Formula	System	Theory	Remark	Result
underdense amorphous InGaZnO$_4$ of density 5.53 g/cm³	O atom (of a hydroxyl; neighbours In at 2.10 Å (which has 6 O), In at 2.23 Å (4 O); H at 0.974 Å; 0.97 Å from the defect) at interstitial H (charge -1; as a hydroxyl; nearest metals In at 2.6 Å, In at 2.7 Å, In at 2.9 Å, Ga at 3.1 Å and In at 3.3 Å)	LAK on r2SCAN geometries	such values missed their lab check; a learned potential made the glass; metals trap two of the electrons, and in HSE06 such forms are almost never as stable as charge +1; the sign means little, as η is near 1	C_Q(¹⁷O) -5.89 MHz; electric field gradient asymmetry parameter 0.90
amorphous In$_2$O$_3$ (a-In$_2$O$_3$)	O atom (bonded to 3 In; 3.19 Å from the defect) at interstitial H (charge -1; as a hydroxyl; nearest metals In at 2.6 Å, In at 2.7 Å, In at 3.0 Å, In at 3.2 Å and In at 3.2 Å)	r2SCAN	such values missed their lab check; a learned potential made the glass; it may ionize in a larger cell; metals trap two of the electrons, and in HSE06 such forms are almost never as stable as charge +1; includes a lasting rearrangement of the glass	C_Q(¹⁷O) 3.83 MHz; electric field gradient asymmetry parameter 0.31
In-Ga-Zn oxide (amorphous, 4:2:3 metal atomic ratio)	O atom (bonded to 3 In and 1 Zn; 3.04 Å from the defect) at interstitial H (charge +1; as a hydroxyl; nearest metals Zn at 2.5 Å, In at 2.6 Å, In at 2.9 Å, In at 3.1 Å and Ga at 3.2 Å)	LAK on r2SCAN geometries	such values missed their lab check; a learned potential made the glass	C_Q(¹⁷O) 1.84 MHz
In-Ga-Zn oxide (amorphous, 5:1:6 metal atomic ratio)	O atom (bonded to 1 Ga and 3 Zn at 1.83 to 2.14 Å), defect-free, quenched sample 1	LAK on r2SCAN geometries	such values missed their lab check; a learned potential made the glass	C_Q(¹⁷O) -2.61 MHz
a-In-Ga-O (cation ratio In:Ga = 1:2)	O atom (bonded to 2 In and 1 Ga; 3.65 Å from the defect) at interstitial H (charge -1; as H on metal; nearest metals In at 1.8 Å, In at 2.0 Å, Ga at 2.8 Å, In at 3.0 Å and In at 3.6 Å)	LAK on r2SCAN geometries	such values missed their lab check; a learned potential made the glass; usually not the lowest form at this charge; includes a lasting rearrangement of the glass	C_Q(¹⁷O) 4.26 MHz
a-In-Zn-O (cation ratio In:Zn = 1:5)	O atom (bonded to 1 In and 3 Zn; 3.86 Å from the defect) at an O vacancy holding two H (charge +2; as one H on metal and a hydroxyl; the missing O was bonded to 3 In; nearest metals In at 2.1 Å, In at 2.2 Å, In at 2.9 Å, Zn at 3.5 Å and In at 3.6 Å)	LAK on r2SCAN geometries	such values missed their lab check; a learned potential made the glass	C_Q(¹⁷O) 1.49 MHz
a-In-Ga-O (cation ratio In:Ga = 1:1)	O atom (bonded to 2 In and 1 Ga at 1.86 to 2.22 Å), defect-free, quenched sample 4	HSE06 on r2SCAN geometries	such values missed their lab check; a learned potential made the glass	C_Q(¹⁷O) 3.02 MHz
a-In-Ga-O (cation ratio In:Ga = 3:1)	O atom (bonded to 2 In and 1 Ga; 3.16 Å from the defect) at an O vacancy (charge 0; the missing O was bonded to 4 In; nearest metals In at 1.8 Å, In at 2.2 Å, In at 2.3 Å, In at 2.4 Å and Ga at 3.6 Å)	LAK on r2SCAN geometries	such values missed their lab check; a learned potential made the glass	C_Q(¹⁷O) 5.10 MHz